First-principles data

Compound & System & Theory & Remark & Result \\
\hline
adsorbed SiHOC(CF₃)(CHC(CF₃)(O)) on Rh(100) & - & RPBE//rev-vdW-DF2 & the same calculation in rev-vdW-DF2 missed its lab check; some starts fell apart, so it may be short-lived & formation energy relative to H₂O(g), CH₄(g), SiH₄(g), HF(g) and H₂(g) 9.75 eV \\
interstitial Si near the interface of Si4O5N2 on Si(001) & 1.6 Å into the Si from interface 1, bonded to 5 Si at charge +2, bonded to 4 Si at charge -1, Fermi level at the VBM of Si, against Si & HISS & one site in one model; the defect moves or rebonds away from this site; not checked against measurements & formation energy, charge state +1 3.02 eV; formation energy, charge state 0 3.54 eV; formation energy, charge state -1 5.17 eV \\
adsorbed Al(CH₃)Cl on θ-CuAl₂(101) with mixed Al/Cu termination & - & r2SCAN+rVV10//rev-vdW-DF2 & the same calculation in rev-vdW-DF2 missed its lab check & formation energy taking Al(s), CH₄(g), HCl(g) and H₂(g) as the reference states -1.45 eV \\
atomic O adsorbed on Ir(211) precovered with 1.6 (EtCp) per nm² & 1.82 nm² cell & RPBE//rev-vdW-DF2 & the same calculation in rev-vdW-DF2 missed its lab check on clean surfaces & formation energy ΔE_f with respect to gaseous H₂O and H₂ -0.08 eV \\
SiHI₂ adsorbate on Si-terminated TaSi₂(101̄2) bearing 6.5 I atoms nm⁻² & supercell area of 1.53 nm² & rev-vdW-DF2 & this method missed its lab check on clean surfaces; the surface itself rearranges; the layer rearranges into a higher form than its reference, and a lower one may exist; the search may have missed a lower arrangement of the layer & formation energy (gas-phase references: HI, SiH₄, H₂) -1.00 eV \\
amorphous indium titanium oxide (In:Ti = 5:1 in atomic ratio) with interstitial hydrogen & mean over sites, Fermi level at the conduction band minimum, against ½H₂ & r2SCAN & a learned potential made the glass; not checked against measurements; single trapped electrons weren't searched, and may be lower in hybrids & formation energy of the defect in the +1 charge state -0.82 eV; defect formation energy ΔE_f(q = -1) with q = -1 limited to hydride geometries 1.24 eV \\
Hf(NH2)F2 adsorbed on Hf/N-terminated HfN(100) & - & rev-vdW-DF2 & this method missed its lab check & formation energy taking Hf(s), HF(g), NH₃(g) and H₂(g) as the reference states -5.88 eV \\
SiH₂I(ads) on C54-TiSi₂(111) (Si-term., 5.9 I/nm² preadsorbed) & supercell area of 1.36 nm² & r2SCAN+rVV10//rev-vdW-DF2 & the same calculation in rev-vdW-DF2 missed its lab check on clean surfaces; the layer has a lower arrangement that the search missed & formation energy (gas-phase references: SiH₄, HI, H₂) -0.80 eV; coverage-induced change in adsorption energy from the clean surface (positive if weaker) 0.67 eV \\
PF₂ surface species on tetragonal MoSi₂(110) with Mo and Si in the outermost layer & - & RPBE//rev-vdW-DF2 & the same calculation in rev-vdW-DF2 missed its lab check; some starts fell apart, so it may be short-lived & formation energy (gas-phase references: HF, PH₃, H₂) -1.06 eV \\
CCHCH2CHC adsorbed on Pt(111) & - & r2SCAN+rVV10//rev-vdW-DF2 & the same calculation in rev-vdW-DF2 missed its lab check & formation energy ΔE_f with respect to gaseous CH₄ and H₂ 4.55 eV \\
interstitial Cl in amorphous Ga-Zn oxide (Ga:Zn = 1:1) & mean over sites, Fermi level at the conduction band minimum, against ½Cl2 & r2SCAN & a learned potential made the glass; not checked against measurements & formation energy of the defect in the -1 charge state -1.42 eV \\
SiClF adsorbed on Si-terminated HfSi(210) (axes b < c < a) & - & optB88-vdW//rev-vdW-DF2 & the same calculation in rev-vdW-DF2 missed its lab check & ΔE_form (ref. HF(g), SiH₄(g), HCl(g), H₂(g)) -2.97 eV \\